{"formula": "non-crystalline In–Ga–Zn oxide with [In]:[Ga]:[Zn] = 2:1:2", "case": "O atom (bonded to 3 In and 1 Ga; 3.67 Å from the defect) at an O vacancy with one H 2.1 Å away (charge -1; as H on metal; the missing O was bonded to 3 In and 1 Zn; the metals nearest to the vacant site are Zn at 1.7 Å, In at 1.7 Å, In at 2.1 Å, In at 2.6 Å and Zn at 3.6 Å)", "xc": "r2SCAN", "remark": "such values missed their lab check; a learned potential made the glass; it may ionize in a larger cell; metals trap two of the electrons, and in HSE06 such forms are almost never as stable as charge +1", "quadrupole coupling C_Q of ¹⁷O [MHz]": -1.92, "field-gradient asymmetry η": 0.73}